[scalar-relativistic PBE0] isolated neutral Re–Tl atom pair, lowest-lying state found, measured from the free-atom dissociation limit (remark: not checked against measurements): interaction energy at a separation of 0.45 Å = 7968.2 eV, interaction energy at a separation of 0.5 Å = 5536.7 eV, interaction energy at a separation of 0.6 Å = 2854.1 eV, interaction energy at a separation of 0.7 Å = 1588.5 eV, interaction energy at a separation of 0.8 Å = 923.8 eV, interaction energy at a separation of 0.9 Å = 555.9 eV
[scalar-relativistic LDA] an isolated pair of neutral Ta and Hg atoms, lowest electronic state found, relative to the separate atoms (remark: not checked against measurements; lacks spin-orbit coupling, which matters here): interaction energy at a separation of 1.2 Å = 126.7 eV, interaction energy at a separation of 1.3 Å = 81.87 eV, interaction energy at a separation of 1.4 Å = 53.40 eV, interaction energy at a separation of 1.5 Å = 34.98 eV, interaction energy at a separation of 1.6 Å = 22.89 eV, interaction energy at a separation of 1.8 Å = 9.500 eV
[scalar-relativistic MP2] isolated neutral Tc–Re atom pair, lowest-lying state found, measured from the free-atom dissociation limit (remark: not checked against measurements; lacks spin-orbit coupling, which matters here; far from CCSD(T), as second order isn't enough): interaction energy at a separation of 1.5 Å = 9.726 eV, interaction energy at a separation of 1.8 Å = -5.081 eV, interaction energy at a separation of 2 Å = -8.159 eV
[scalar-relativistic MP2] isolated neutral Hf–Hg atom pair, lowest-lying state found, measured from the free-atom dissociation limit (remark: not checked against measurements; lacks spin-orbit coupling, which matters here): interaction energy at a separation of 1.8 Å = 10.91 eV, interaction energy at a separation of 2 Å = 4.579 eV, interaction energy at a separation of 2.2 Å = 1.640 eV, interaction energy at a separation of 2.4 Å = 0.371 eV, interaction energy at a separation of 2.6 Å = -0.132 eV, interaction energy at a separation of 2.8 Å = -0.287 eV
[scalar-relativistic Hartree-Fock] isolated neutral Os–Hg atom pair, lowest-lying state found, measured from the free-atom dissociation limit (remark: not checked against measurements): interaction energy at a separation of 0.45 Å = 7979.3 eV, interaction energy at a separation of 0.5 Å = 5542.3 eV, interaction energy at a separation of 0.6 Å = 2855.0 eV, interaction energy at a separation of 0.7 Å = 1589.6 eV, interaction energy at a separation of 0.8 Å = 924.1 eV, interaction energy at a separation of 0.9 Å = 554.9 eV